Pd3NiGe4 (Pm) by DFT-r2SCAN → DOS within ~0.4 eV of E<sub>F</sub> 0.287 states/eV per atom
MgSc<sub>4</sub>In<sub>3</sub> (Pmma), neutral missing In atom (site 3 of 3), periodic cell with 32 atoms by r²SCAN+D3(BJ)-ATM+SOC → DOS within ~0.4 eV of E<sub>F</sub> 0.817 states/eV per atom
AuCu<sub>2</sub>Zn (P4/mmm), substitutional Ga on the Zn site, 1 of 8 replaced by r²SCAN+SOC → DOS within ~0.4 eV of E<sub>F</sub> 0.298 states/eV per atom
WPdNi<sub>6</sub> (P4/mmm), neutral missing W atom, periodic cell with 32 atoms by DFT-PBEsol → DOS within ~0.4 eV of E<sub>F</sub> 1.413 states/eV per atom, spin polarization around the Fermi energy -16.54 %, net spin magnetisation per cell 4.1 μB, maximum atom-resolved spin moment 0.243 μB